First-principles data

1. HfF4(100) slab, ligand transfer F* + HBr → Br* + HF, which hands Br to a top Hf atom (originally bonded to 6 F), A = 1.52 nm² per surface cell: rev-vdW-DF2//r²SCAN+rVV10 (remark: not checked against measurements) ΔE_ads before reaction (negative if bound) -0.50 eV, ΔE_r from isolated reactants to desorbed products 0.27 eV, reaction energy before product desorption, relative to the separated reactants -0.10 eV, reaction energy of the product desorption step 0.37 eV